Computed values

Task: estimate the HSE06 result for rhombohedral BaPtAl2 (R3m, #160) (remark: doubtful: it includes the strain energy of another functional's geometry).
Answer: ΔH_f -0.8 eV/atom